- Nb2CP in P63/mmc, neutral Nb vacancy, 32-atom cell, from the pure elements: DFT-PBEsol formation enthalpy 4.01 eV
- SnGe$_8$C in R3m, No. 160: DFT-HSE06 DOS within ~0.2 eV of E$_F$ 0.051 states/eV per atom